DFT results

According to PBEsol on HSE06 geometries, a Fe substitutional on Ti (Fe(Ti)) in anatase titanium(IV) oxide (space group I41/amd) (charge +2, spin 2, about Cs symmetry, nucleus: Ti with 6 O at 1.89 to 2.03 Å, 3.02 Å from the atom with the most spin) (remark: hardly checked against measurements for such a metal; a lower, rearranged state exists) has a ⁴⁷Ti Fermi contact term a_iso of -1.20 MHz and a ⁴⁷Ti anisotropic hyperfine coupling b (A∥ = a + 2b) of -0.24 MHz.